Calculated properties

At the rev-vdW-DF2 level, the reaction CH2CCHCC* → CHCCHCC* + H* on Al-terminated NiAl(100) shows a C-H distance in the transition state (breaking bond) of 1.70 Å, a magnitude of the transition state's imaginary frequency (rigid slab) of 835 cm-1, a net Bader charge on the adsorbate in the transition state of -3.53 e and a zero-point correction to the forward barrier of -0.16 eV.

According to rev-vdW-DF2, H transfer from adsorbed CH3CH2CH2N(CH3)CH3 to the Ni/Si-terminated NiSi(010) surface (unit cell with b < a < c) to give CH3CHCH2N(CH3)CH3* and H* has a C-H distance in the transition state (breaking bond) of 1.59 Å, a magnitude of the transition state's imaginary frequency (rigid slab) of 713 cm-1, a net Bader charge on the adsorbate in the transition state of -0.26 e and a zero-point correction to the forward barrier of -0.15 eV.

At the rev-vdW-DF2 level, the reaction CH3CC* → CH2CC* + H* on Al-terminated Ni2Al3(10-11) shows a C-H distance in the transition state (breaking bond) of 1.62 Å, a magnitude of the transition state's imaginary frequency (rigid slab) of 1186 cm-1, a net Bader charge on the adsorbate in the transition state of -3.10 e and a zero-point correction to the forward barrier of -0.18 eV.

At the rev-vdW-DF2 level, the reaction Ti(N(CH3)2)3(Cp)* → Ti(cyclo[CCHCHCHCH])(N(CH3)2)3* + H* on Si-terminated C54-TiSi2(111) precovered with 4.4 I per nm² (1.82 nm² cell) (remark: the layer rearranges into a higher form than its reference, and a lower one may exist) shows a C-H distance in the transition state (breaking bond) of 1.52 Å, a magnitude of the transition state's imaginary frequency (rigid slab) of 1036 cm-1, a net Bader charge on the adsorbate in the transition state of -0.61 e and a zero-point correction to the forward barrier of -0.11 eV.

At the rev-vdW-DF2 level, the reaction (Cp)* → cyclo[CCHCHCHCH]* + H* on Si-terminated MnP-type RhSi(011) (axes b < a < c) precovered with 12.6 Si per nm² (1.58 nm² cell) (remark: the barrier may be too high, as the path starts above the reactants' lowest state; the surface itself rearranges; the search may have missed a lower arrangement of the layer) shows a C-H distance in the transition state (breaking bond) of 1.39 Å, a magnitude of the transition state's imaginary frequency (rigid slab) of 894 cm-1, a net Bader charge on the adsorbate in the transition state of -1.36 e and a zero-point correction to the forward barrier of -0.20 eV.

According to rev-vdW-DF2, the elementary step CH2N(CH2)CH2CH2N* → CH2N(CH)CH2CH2N* + H* at the Co/Si-terminated (110) surface of CoSi2 has a C-H distance in the transition state (breaking bond) of 1.70 Å, a magnitude of the transition state's imaginary frequency (rigid slab) of 682 cm-1, a net Bader charge on the adsorbate in the transition state of -2.70 e and a zero-point correction to the forward barrier of -0.20 eV.

According to rev-vdW-DF2, Mo(CH2CHCHCH2)3* → Mo(CH2CHCHCH2)2(CH2CHCCH2)* + H* on Mo(110) already carrying 1.7 × 10¹⁴ CH2CHCHCH2/cm² (1.75 nm² cell) has a C-H distance in the transition state (breaking bond) of 1.51 Å, a magnitude of the transition state's imaginary frequency (rigid slab) of 1067 cm-1, a net Bader charge on the adsorbate in the transition state of -3.16 e and a zero-point correction to the forward barrier of -0.12 eV.

According to rev-vdW-DF2, the elementary step Ru(C2H5)Cl3* → Ru(C2H4)Cl3* + H* at the Al/Ru-terminated (110) surface of RuAl has a C-H distance in the transition state (breaking bond) of 1.57 Å, a magnitude of the transition state's imaginary frequency (rigid slab) of 799 cm-1, a net Bader charge on the adsorbate in the transition state of -1.94 e and a zero-point correction to the forward barrier of -0.18 eV.

According to rev-vdW-DF2, CH3CH(CH3)OH* → CH3C(CH3)OH* + H* on Rh(111) already carrying 3.0 × 10¹⁴ CH2CHCH2/cm² (1.01 nm² cell) has a C-H distance in the transition state (breaking bond) of 1.54 Å, a magnitude of the transition state's imaginary frequency (rigid slab) of 801 cm-1, a net Bader charge on the adsorbate in the transition state of -0.01 e and a zero-point correction to the forward barrier of -0.15 eV.

According to rev-vdW-DF2, the reaction Cu(Me-amd)* → Cu(CH3NC(CH3)NCH2)* + H* on Al-terminated θ-CuAl2(001) precovered with 6.2 C2H5 per nm² (1.46 nm² cell, Me-amd: N,N'-dimethylacetamidinate) (remark: the layer has a lower arrangement that the search missed; the surface itself rearranges; the layer rearranges into a higher form than its reference, and a lower one may exist) has a C-H distance in the transition state (breaking bond) of 1.55 Å, a magnitude of the transition state's imaginary frequency (rigid slab) of 1078 cm-1, a net Bader charge on the adsorbate in the transition state of -1.61 e and a zero-point correction to the forward barrier of -0.21 eV.

According to rev-vdW-DF2, the reaction Ir(C2H4)2(Cp)* + O* → Ir(cyclo[CCHCHCHCH])(C2H4)2* + OH* on Ir(100) (remark: DFT didn't follow the whole path) has a C-H distance in the transition state (breaking bond) of 1.34 Å, a H-O distance in the transition state (forming bond) of 1.36 Å, a magnitude of the transition state's imaginary frequency (rigid slab) of 1261 cm-1, a net Bader charge on the adsorbate in the transition state of -0.63 e and a zero-point correction to the forward barrier of -0.15 eV.

According to rev-vdW-DF2, the reaction Ni(CH2CHCH2)(Cp)* → Ni(CH2CHCH)(Cp)* + H* on Ni-terminated δ-Ni2Si(100) (axes b < a < c) precovered with 5.7 CH3 per nm² (1.05 nm² cell) (remark: the layer rearranges into a higher form than its reference, and a lower one may exist) has a C-H distance in the transition state (breaking bond) of 1.83 Å, a magnitude of the transition state's imaginary frequency (rigid slab) of 715 cm-1, a net Bader charge on the adsorbate in the transition state of -0.35 e and a zero-point correction to the forward barrier of -0.19 eV.

At the rev-vdW-DF2 level, the reaction ScCp3* → Sc(cyclo[CCHCHCHCH])Cp2* + H* on Al/Sc-terminated Al3Sc(111) precovered with 6.9 CH3 per nm² (2.03 nm² cell) (remark: the surface itself rearranges; the layer rearranges into a higher form than its reference, and a lower one may exist) shows a C-H distance in the transition state (breaking bond) of 1.57 Å, a magnitude of the transition state's imaginary frequency (rigid slab) of 1060 cm-1, a net Bader charge on the adsorbate in the transition state of -0.84 e and a zero-point correction to the forward barrier of -0.17 eV.